Computed values

C14H12CdN8S2 (C2/c) / r2SCAN+rVV10 / mean Bader charge (Cd): 1.28 e / mean Bader charge (C): 0.42 e / mean Bader charge (N): -1.08 e / mean Bader charge (H): 0.10 e / mean Bader charge (S): 0.15 e
Ga5Zn12Y2 (R-3m) / r2SCAN / mean Bader charge (Y): 1.61 e / mean Bader charge (Zn): -0.17 e / mean Bader charge (Ga): -0.24 e
Mg2K2SbAs (P4mm) / r2SCAN+rVV10 / mean Bader charge (K): 0.75 e / mean Bader charge (Mg): 1.56 e / mean Bader charge (Sb): -2.29 e / mean Bader charge (As): -2.33 e
Sn3CoLa (I4mm) / r2SCAN / mean Bader charge (La): 1.46 e / mean Bader charge (Co): -0.59 e / mean Bader charge (Sn): -0.29 e